B3LYP-D4/C-PCM with no outer waters run on Au(C2H4NO2)2⁺ (aq), square planar, singlet, ligand bound by 2 amine N and 2 carboxyl O; ligand, in any protonation state: glycinate finished: bond length from Au to the ligand's carboxyl O = 1.996 Å, bond length from Au to the ligand's amine N = 2.053 Å